DFT results

According to r2SCAN, orthorhombic Zr₅Ge₂Te₂ (space group Cmce, orthorhombic) has a shear modulus of 57 GPa and a Young's modulus of 145 GPa.
At the r2SCAN level, Ruddlesden-Popper Sr₂TiO₄ shows an elongation of the equilibrium shape of 1, a flatness of the equilibrium shape of 1.25, a share of the equilibrium shape on its main form of face of 38 %, a mean surface energy of the equilibrium shape of 0.957 J/m², a formation energy of a 5 nm particle of -3.235 eV per atom and a sphericity of the equilibrium shape of 0.88.
According to r2SCAN, orthorhombic Fe₃Ga₂Ge₄ (space group Cmcm, orthorhombic) has a volume of 14.3 Å³/atom.
According to r2SCAN, the (101̄4) rhombohedral Ba₃Mo₂O₉ surface (space group R3̄c, rhombohedral) has a surface energy of 0.59 J/m2.
At the HSE06 level, monoclinic Cu₂GeTeS₂ (space group Cc, monoclinic) shows a computed least direct gap of 0.63 eV, a computed band gap with spin-orbit coupling of 0.61 eV, a density of 5.12 g/cm³ and an energy above competing phases of 53 meV/atom.
According to r²SCAN+rVV10, the (010) orthorhombic EuBr₃ surface (space group Cmcm, orthorhombic) has a surface energy of 0.13 J/m2.
According to r2SCAN, orthorhombic YAg₇Al₅ (space group Imm2, orthorhombic) has a bulk modulus of 101 GPa.
According to the RPA on formation and cohesion (on r²SCAN's orbitals), δ-HfN has a formation energy by the RPA of -1.77 eV per atom and a cohesive energy by the RPA of 7.33 eV per atom. In the lab, it shows a formation enthalpy of -88.2 kcal/mol (B1, 298 K) and a cohesive energy of 371 kcal/mol.
According to r²SCAN+rVV10, the (101̄0) hexagonal ScTaN₂ surface (space group P6₃/mmc, hexagonal) has a surface energy of 2.75 J/m2.
At the the study of a defect (r²SCAN+rVV10, against HSE06's band edges) level, V on Sn's site in MgBeSn2As4 (space group I-4) shows a defect's formation energy in mid-gap, under the growth that favours it of 1.51 eV and a defect's formation energy in mid-gap on its cheapest site, under the growth that favours it of 1.47 eV.
According to r2SCAN, Ni5Ga3 (space group Cmmm) has a bulk modulus of 188 GPa.
According to r²SCAN+rVV10, the neutral copper vacancy (V(Cu)) in tetragonal NaCuTe (space group P4/nmm, tetragonal) (Cu-rich) has a formation energy of -0.44 eV.